formula  symmetry  system  theory  remark  mean in-plane Cauchy stress at a biaxial strain of 4% [GPa]  mean in-plane Cauchy stress at a biaxial strain of 6% [GPa]  mean in-plane Cauchy stress at a biaxial strain of 8% [GPa]  mean in-plane Cauchy stress at a biaxial strain of 10% [GPa]  mean in-plane Cauchy stress at a biaxial strain of 12% [GPa]  mean in-plane Cauchy stress at a biaxial strain of 14% [GPa]
germanium telluride  R3m  polar rhombohedral structure, in biaxial tension in (0001), equal strains in the plane, free along its normal  r²SCAN  past the first instability in r2SCAN  3.31  4.66  5.83  6.80  7.59  8.21